Calculations on the gas-phase reaction Mo(EtCp)(CO)2(NO) → Mo(EtCp)(CO)(NO) + CO with PBE0-D3(BJ) yield a Mo-L bond length in the reactant (L = leaving ligand, bound through C) of 1.978 Å, a Wiberg-Mayer bond order to the leaving group (total) of 1.01, a relaxed force constant of the cleaved bond, before cleavage of 271 N/m, a Bader fragment charge of the leaving ligand before dissociation of -0.29 e and a vertical bond dissociation energy, electronic energy only of 250 kJ/mol. With PBE0-D3(BJ), we obtain for the gas-phase reaction Mo(NtBu)2Me2 → Mo(NtBu)2Me + Me a Mo-L bond length in the reactant (L = leaving ligand, bound through C) of 2.122 Å, a Wiberg-Mayer bond order to the leaving group (total) of 0.83, a relaxed force constant of the cleaved bond, before cleavage of 210 N/m, a Bader fragment charge of the leaving ligand before dissociation of -0.40 e and a vertical bond dissociation energy, electronic energy only of 335 kJ/mol. Calculations on the gas-phase reaction Mo(CO)5(PMe3) → Mo(CO)4(PMe3) + CO with PBE0-D3(BJ) yield a Mo-L bond length in the reactant (L = leaving ligand, bound through C) of 2.038 Å, a Wiberg-Mayer bond order to the leaving group (total) of 0.83, a relaxed force constant of the cleaved bond, before cleavage of 215 N/m, a Bader fragment charge of the leaving ligand before dissociation of -0.28 e and a vertical bond dissociation energy, electronic energy only of 201 kJ/mol. Calculations on the gas-phase reaction Mo(nPr)Cl5 → MoCl5 + nPr with PBE0-D3(BJ) yield a Mo-L bond length in the reactant (L = leaving ligand, bound through C) of 2.209 Å, a Wiberg-Mayer bond order to the leaving group (total) of 0.75, a relaxed force constant of the cleaved bond, before cleavage of 135 N/m, a Bader fragment charge of the leaving ligand before dissociation of 0.11 e and a vertical bond dissociation energy, electronic energy only of 179 kJ/mol.